DFT-r2SCAN gives cubic AcLa3H8 (#221) a main component Vzz of the EFG tensor at La of -1.68 ×10²¹ V/m², a ηQ(La) of 0.00, a La NQCC (absolute value) of 8.38 MHz, a highest zero-field quadrupole resonance frequency of the La nuclei of 1.79 MHz, a main component Vzz of the EFG tensor at Ac of 0.00 ×10²¹ V/m² and a main component Vzz of the EFG tensor at H of -0.02 ×10²¹ V/m².